Simulation summary

Crystal  System  Method  Minimum adsorbate–surface N–Ru distance [Å]
N adatom on Ru(0001) precovered with 2.9 PF3 per nm²  supercell area of 1.02 nm²  rev-vdW-DF2  1.91